ZnZrO3 (Pca21) was studied in r²SCAN, where its density equals 6.02 g cm⁻³, its decomposition energy (negative if stable) equals 62 meV/atom and its atomization energy per atom equals 5.97 eV per atom.